Computed values

| Formula | Case | Theory | Remark | Quadrupole coupling C_Q of ¹⁷O [MHz] | Field-gradient asymmetry η |
|---|---|---|---|---|---|
| amorphous InGaZnO4 of low density (4.75 g/cm³) | O atom (bonded to 1 In, 1 Ga and 1 Zn; 3.17 Å from the defect) at an O vacancy (charge 0; the missing O was bonded to 3 In and 1 Ga; nearest metals In at 1.6 Å, In at 2.2 Å, In at 2.5 Å, Ga at 2.6 Å and Zn at 3.4 Å) | DFT (r2SCAN) | such values missed their lab check; a learned potential made the glass | 6.08 | 0.45 |